Computed values

| compound | system | theory | remark | E(+1/0) − E_V, with E_V of Si₀.₇₅Ge₀.₂₅ [eV] | E(+1/-1) − E_V, with E_V of Si₀.₇₅Ge₀.₂₅ [eV] |
|---|---|---|---|---|---|
| P on Si's site near the interface of SiO2 on Si0.75Ge0.25(001) strained to Si | at a depth of 1.1 Å in amorphous SiO₂ from interface 1, 4-fold coordinated by O | HISS | one site in one model; one charge is only metastable; the same calculation in HSE06 missed its lab check | 2.09 | 1.23 |